Computed values

Formula & Case & Method & Remark & Result \\
\hline
180° (010) wall between ferroelectric domains of Pca21 orthorhombic HfO$_{2}$ & with the tetragonal pattern reversed and the polar layers in register, which is locally Pbca & r2SCAN+rVV10 & not checked against measurements & wall energy -38.5 mJ/m²; barrier for the whole wall to move one step (with oxygen staying in its cation tetrahedron) 607.5 mJ/m²; field that removes the barrier for the whole wall to move at 0 K (with oxygen staying in its cation tetrahedron) 37 MV/cm; change in polarization across the wall (with oxygen staying in its cation tetrahedron) 108.0 μC/cm²; expansion across the wall -3 pm \\
180° (100) wall between ferroelectric domains of Pca21 orthorhombic ZrO$_{2}$ & tetragonal pattern retained, polar layers in registry, +1% biaxial strain perpendicular to the polar axis & DFT-PBEsol & not checked against measurements & wall energy 170.7 mJ/m²; barrier for the whole wall to move one step (with oxygen staying in its cation tetrahedron) 84.0 mJ/m²; change in polarization across the wall (with oxygen staying in its cation tetrahedron) 101.5 μC/cm² \\